First-principles data

- InGeAlTe3 in P3m1, trigonal: r²SCAN (remark: doubtful: two programs disagree under PBEsol) ħω_p (directional average) 2.215 eV, ħω_p,ab 2.130 eV
- In3Tl2Cl2Br3 in Cm, monoclinic: r²SCAN average distance from Tl to its 6 nearest neighbors 3.296 Å, average distance from In to its 6 nearest neighbors 3.263 Å
- ZnCoSr2O2Se2 in P3m1, trigonal: r²SCAN (remark: not the ground state) lowest optical phonon frequency at Γ (imaginary shown as negative) 58.04 cm^-1
- Hg2Zn2Se2STe in Pm, monoclinic: r²SCAN maximum zone-centre vibrational frequency of the computational cell 251.9 cm^-1, formation energy referenced to the Pm phases of Hg4Se2STe and Zn4Se2STe 8.475 meV/atom
- Pb3MgO4 in P-43m, cubic: GAM electron effective mass m* 0.78 m0
- BaMg2SeS2 in Immm, -1.5% uniaxial strain along [001]: HSE06 calculated lowest direct bandgap 2.850 eV
- Ba2LaBiO6 in Fm-3m: rMS-RPBEl average volume per atom 17.7 Å³/atom
- Ga2AgSbSe2 in I-4m2, tetragonal: PET-MAD-S 1.6 (machine-learned potential) lowest optical phonon frequency at Γ (imaginary shown as negative) 38.30 cm^-1, mean κ_lat (T = 300 K) 2.589 W/(m·K), κph(300 K) perpendicular to the c axis 3.227 W/(m·K), direction-averaged lattice contribution to the thermal conductivity at 300 K with every element isotopically pure 2.613 W/(m·K)
- AlIn2P2As in P3m1, trigonal, +1% biaxial strain in the (0001) plane, other dimensions held: r²SCAN calculated bandgap energy 1.36 eV
- titanium disilicide (TiSi2) in P2_1/m, monoclinic: MACE-MPA-0 (machine-learned potential) maximum zone-centre vibrational frequency of the computational cell 394.6 cm^-1
- AgSeO3 in P2_1/m, monoclinic, +4.5% biaxial strain in the (001) plane, other dimensions held: r²SCAN lowest optical phonon frequency at Γ (imaginary shown as negative) -281.5 cm^-1
- PdBaAs2 in Cmcm, orthorhombic: PBEsol average volume per atom 22.7 Å³/atom